Calculated properties

| Crystal | Theory | Remark | Reaction enthalpy ΔH at T = 298 K [eV] |
|---|---|---|---|
| the reaction Mo(C6H6)2(g) + 3 (CH3)3CNH2(g) → Mo(s) + 3 CH3CN(g) + 9 C2H4(g) | CCSD(T) with measured sublimation enthalpies | - | 7.58 |
| reaction Rh(CH2CHCH2)3(g) + 9 (CH3)2NNH2(g) → Rh(s) + 9 CH3NCH2(g) + 9 HCN(g) + 33/2 H2(g) | CCSD(T) with measured sublimation enthalpies | - | 9.48 |
| reaction 1/2 [RuF5]2(g) + 5/4 CH3OH(g) → Ru(s) + 5/4 CO(g) + 5 HF(g) | ωB97M-V with measured sublimation enthalpies | this method missed its lab check | -3.54 |